trigonal hafnium titanium carbide Hf5TiC6 [P-3m1] was studied in r2SCAN, where its mass density equals 11.56 g/cm3, its signed distance to the hull of all other phases (positive above) equals 24 meV atom⁻¹, its cohesive energy equals 7.89 eV/atom and its DOS at EF equals 0.12 per eV per atom.
monoclinic Cl5Cu2Li2NaSi4Sr8 [P2/m] was studied in r²SCAN+rVV10, where its mass density equals 3.40 g/cm3, its signed distance to the hull of all other phases (positive above) equals 13 meV atom⁻¹ and its cohesive energy equals 3.72 eV/atom.
Within r2SCAN, trigonal Al2Ge2Mg2O9 [P-3c1] is found to have a mass density of 4.65 g/cm3, a signed distance to the hull of all other phases (positive above) of 60 meV atom⁻¹ and a cohesive energy of 5.54 eV/atom.
cubic ScHfPd2 intermetallic [Fm-3m] was studied in r2SCAN, where its mass density equals 10.05 g/cm3, its signed distance to the hull of all other phases (positive above) equals 51 meV atom⁻¹, its cohesive energy equals 5.39 eV/atom and its DOS at EF equals 0.84 per eV per atom.
Within r²SCAN+rVV10, tetragonal Al8Ba2La5NaZn16 [P4/mmm] is found to have a mass density of 5.37 g/cm3, a signed distance to the hull of all other phases (positive above) of 18 meV atom⁻¹, a cohesive energy of 3.01 eV/atom and a DOS at EF of 0.48 per eV per atom.
Within r2SCAN, trigonal calcium aluminum carbide CaAl2C2 [P-3m1] is found to have a mass density of 3.02 g/cm3, a signed distance to the hull of all other phases (positive above) of -87 meV atom⁻¹ and a cohesive energy of 5.25 eV/atom.
monoclinic Bi3LaO4S2 [Pm] was studied in r2SCAN, where its mass density equals 7.99 g/cm3, its signed distance to the hull of all other phases (positive above) equals 30 meV atom⁻¹ and its cohesive energy equals 4.42 eV/atom.
rhombohedral Al2Ba2BeO12Si3 [R3] was studied in r2SCAN, where its mass density equals 3.54 g/cm3, its signed distance to the hull of all other phases (positive above) equals 66 meV atom⁻¹ and its cohesive energy equals 6.32 eV/atom.
hexagonal Mg5Ag intermetallic [P-6m2] was studied in r2SCAN, where its mass density equals 3.00 g/cm3, its signed distance to the hull of all other phases (positive above) equals 58 meV atom⁻¹, its cohesive energy equals 1.94 eV/atom and its DOS at EF equals 0.26 per eV per atom.
hexagonal actinium silicide Ac5Si4 [P6/mmm] was studied in r2SCAN, where its mass density equals 7.54 g/cm3, its signed distance to the hull of all other phases (positive above) equals 33 meV atom⁻¹, its cohesive energy equals 4.65 eV/atom and its DOS at EF equals 0.74 per eV per atom.
orthorhombic sodium scandium indium selenide NaSc3In2Se6 [Cmcm] was studied in r2SCAN, where its mass density equals 4.79 g/cm3, its signed distance to the hull of all other phases (positive above) equals 47 meV atom⁻¹ and its cohesive energy equals 4.26 eV/atom.
Within r2SCAN, rhombohedral Ba2IO6Rb [R-3] is found to have a mass density of 5.61 g/cm3, a signed distance to the hull of all other phases (positive above) of 27 meV atom⁻¹ and a cohesive energy of 4.20 eV/atom.
Within r2SCAN, rhombohedral strontium ruthenium oxide Sr4RuO6 [R-3c] is found to have a mass density of 5.59 g/cm3, a signed distance to the hull of all other phases (positive above) of -2 meV atom⁻¹ and a cohesive energy of 5.35 eV/atom.
Within r2SCAN, orthorhombic GaInSeTe [Pnma] is found to have a mass density of 5.13 g/cm3, a signed distance to the hull of all other phases (positive above) of 27 meV atom⁻¹ and a cohesive energy of 3.07 eV/atom.
Within r²SCAN+rVV10, monoclinic lutetium indium selenide Lu4In2Se7 [P21/m] is found to have a mass density of 7.14 g/cm3, a signed distance to the hull of all other phases (positive above) of 97 meV atom⁻¹ and a cohesive energy of 4.87 eV/atom.
Within r2SCAN, monoclinic silver pyrosilicate (Ag6Si2O7) [C2/m] is found to have a mass density of 6.35 g/cm3, a signed distance to the hull of all other phases (positive above) of 23 meV atom⁻¹ and a cohesive energy of 4.38 eV/atom. Experimentally, Ag6Si2O7 (monoclinic, P2/c) has a density of 6.58 g/cm³ (single crystal).
Within r²SCAN+rVV10, Y4PoTe5 [Pmc21] is found to have a mass density of 6.54 g/cm3, a signed distance to the hull of all other phases (positive above) of 28 meV atom⁻¹ and a cohesive energy of 4.84 eV/atom.
triclinic cesium lead tin telluride Cs2PbSnTe4 [P-1] was studied in r²SCAN+rVV10, where its mass density equals 5.18 g/cm3, its signed distance to the hull of all other phases (positive above) equals 49 meV atom⁻¹ and its cohesive energy equals 3.00 eV/atom.
ZnSnGeO5 [Pnnm] was studied in r2SCAN, where its mass density equals 5.09 g/cm3, its signed distance to the hull of all other phases (positive above) equals 99 meV atom⁻¹ and its cohesive energy equals 4.56 eV/atom.
rhombohedral Nb3ReOs intermetallic [R-3m] was studied in r2SCAN, where its mass density equals 13.29 g/cm3, its signed distance to the hull of all other phases (positive above) equals 2 meV atom⁻¹, its cohesive energy equals 7.31 eV/atom and its DOS at EF equals 0.27 per eV per atom.
Within r2SCAN, cubic LuAP (LuAlO3) [Ia-3] is found to have a mass density of 7.39 g/cm3, a signed distance to the hull of all other phases (positive above) of 43 meV atom⁻¹ and a cohesive energy of 6.86 eV/atom. In the lab, LuAlO3 (perovskite, Pnma) shows a density of 8.34 g/cm³ (single crystal).
Within revTPSS, tetragonal praseodymium monosilicide (PrSi) [I41/amd] is found to have a mass density of 5.81 g/cm3 and a DOS at EF of 0.97 per eV per atom. Experiment gives PrSi (Pnma) a density of 5.837 g/cm³ (X-ray).
Ac3MnSi5 [Fdd2] was studied in r2SCAN, where its mass density equals 6.73 g/cm3, its signed distance to the hull of all other phases (positive above) equals 28 meV atom⁻¹, its cohesive energy equals 4.71 eV/atom and its DOS at EF equals 0.40 per eV per atom.
Within r2SCAN, monoclinic titanium tantalum silicide TiTa3Si2 [P21/m] is found to have a mass density of 11.06 g/cm3, a signed distance to the hull of all other phases (positive above) of 24 meV atom⁻¹, a cohesive energy of 6.94 eV/atom and a DOS at EF of 0.25 per eV per atom.